Simulation summary

Calculations on LiFePb2O6 in R3 with MACE-MPA-0 (machine-learned potential) (remark: without LO-TO splitting) yield a highest-frequency Γ mode without LO–TO splitting of 553 cm-1.